Simulation summary

- CoNiZnGe [F-43m], (110) surface, 8.1 Å film: MACE-MPA-0 (machine-learned potential) surface energy 1.03 J/m²
- VNbO4 [Pbcn], (010) slab, 5.7 Å film: PET-OMat-S (machine-learned potential) surface energy 0.84 J/m²
- LaPtGeSi [P21/m], (110) slab, 9.0 Å film: HSE06 (remark: doubtful: it includes the strain energy of another functional's geometry) surface energy 1.36 J/m²
- MgScIrNi [F-43m], (110) surface, 6.6 Å film: PBEsol surface energy 1.72 J/m²
- Nb2Au3 [I4/mmm], (110) slab, 4.1 Å film: SevenNet-0 (machine-learned potential) surface energy 1.20 J/m²
- Ti4TaAl5 [P4/mmm], (110) surface, 4.0 Å film: EAM (force field) surface energy 1.24 J/m²
- MgZnO2 [P4/nmm], (100) surface, 6.0 Å film: r2SCAN+rVV10 surface energy 2.22 J/m²
- SrAgIn2Sn [I4mm], (100) surface, 9.2 Å film: BEEF-vdW (remark: doubtful: it includes the strain energy of another functional's geometry) surface energy 0.51 J/m²